Computed values

With r²SCAN, we obtain for C17H17BrO5 (#4) a non-SOC r2SCAN band gap of 3.77 eV. Calculations on Nb4Co5Sb5 (I-4) with r²SCAN yield a non-SOC r2SCAN band gap of 1.18 eV. With r²SCAN, we obtain for Li5HF4 (#166) a non-SOC r2SCAN band gap of 5.96 eV. With r²SCAN, we obtain for K2ZnSnF6 (#148) a non-SOC r2SCAN band gap of 3.48 eV. Calculations on Na2CaTiO4 (#121) with r²SCAN yield a non-SOC r2SCAN band gap of 4.35 eV. Calculations on TcSbO2F8 (P21/c) with r²SCAN yield a non-SOC r2SCAN band gap of 3.72 eV. Calculations on Tl5Br4F (#139) with r²SCAN yield a non-SOC r2SCAN band gap of 2.02 eV. Calculations on Cs4ZrO4 (#14) with r²SCAN yield a non-SOC r2SCAN band gap of 3.51 eV. With r²SCAN, we obtain for Ag2HgF4 (#74) a non-SOC r2SCAN band gap of 0.39 eV. With r²SCAN, we obtain for C14H15N3OS (P21) a non-SOC r2SCAN band gap of 2.93 eV. With r²SCAN, we obtain for BaHfSe2S (#123) a non-SOC r2SCAN band gap of 0.70 eV. Calculations on Cs2Ca3Br8 (#12) with r²SCAN yield a non-SOC r2SCAN band gap of 5.18 eV. Calculations on C18H48Ge4Si (R3) with r²SCAN yield a non-SOC r2SCAN band gap of 4.99 eV. Calculations on CuAlGeTe4 (I-4) with r²SCAN yield a non-SOC r2SCAN band gap of 0.36 eV. With r²SCAN, we obtain for Cs2K3NpO6 (#12) a non-SOC r2SCAN band gap of 1.58 eV. With r²SCAN, we obtain for Tl2SeBr2Cl4 (#87) a non-SOC r2SCAN band gap of 2.16 eV. Calculations on C10H14ClN5O4 (#11) with r²SCAN yield a non-SOC r2SCAN band gap of 3.19 eV. With r²SCAN, we obtain for MgZnSi2O6 (C2/c) a non-SOC r2SCAN band gap of 4.73 eV. With r²SCAN, we obtain for SnWO4 (Pnna) a non-SOC r2SCAN band gap of 1.54 eV. Experimentally, it has a band gap of 1.7 eV (α, approximate). Calculations on CsBePaS4 (#11) with r²SCAN yield a non-SOC r2SCAN band gap of 1.32 eV. Calculations on thorium tellurite (#14) with r²SCAN yield a non-SOC r2SCAN band gap of 4.19 eV. Calculations on (C6H8N4)Cl2 (#12) with r²SCAN yield a non-SOC r2SCAN band gap of 2.91 eV. With r²SCAN, we obtain for Rb3Co2H9 (#194) a non-SOC r2SCAN band gap of 1.89 eV. With r²SCAN, we obtain for C12H8CuN5S2 (#2) a non-SOC r2SCAN band gap of 2.09 eV.